HSE06 on r2SCAN geometries run on InGaZnO4 (amorphous, low density, 5.24 g/cm³), In atom (bonded to 5 O at 2.06 to 2.25 Å), melt-quench model no. 5, without defects (remark: such values missed their lab check, which had only other elements; a learned potential made the glass) finished: ¹¹⁵In NMR quadrupolar coupling parameter C_Q = -176 MHz